PBEsol ΔSCF on r2SCAN+rVV10 geometries run on Si(100)-(2×1):F with F–Si–Si–F dimers, Mo atom (bonded to 2 O and 2 Cl) of intact adsorbed MoO2Cl2, θ = 0.85 nm⁻² (remark: not checked against measurements; a bond of the surface opens; less sure, as electrons probably drifted into a level that the hole pulls down; less sure for a transition metal in a compound) finished: ΔBE(Mo 3d5/2) vs. Mo bonded to 2 O and 2 Cl in MoO2Cl2(g) = -2.32 eV